free-standing (011) slab of polar orthorhombic (Pca21) ZrO2 with 8 cation layers, P ∥ c, OH⁻(ads) on the P+ face and H⁺(ads) on the P− face, 1 of each per 38 Å² cell by r2SCAN on r2SCAN+rVV10 geometries (remark: not checked against measurements; the bare film is only metastable) -> energy change from the bare film (per pair of charges put on the faces, taking up H2O, negative if favorable) -2.661 eV
a free-standing (001) film of 6 cation layers cut from antipolar orthorhombic (Pbca) Hf0.5Zr0.5O2, indexed on a 10.0 × 5.2 × 5.1 Å cell, Hf and Zr in alternate planes, with 2 × (O replaced by 2 F) on each face per 53 Å² cell by r2SCAN+rVV10 (remark: not checked against measurements; the bare film is only metastable) -> energy change from the bare film (per O replaced by 2 F, taking up HF and giving off H2O, negative if favorable) -3.235 eV, change in ionisation energy from the bare film (from the bulk band edge, mean of both faces) 1.14 eV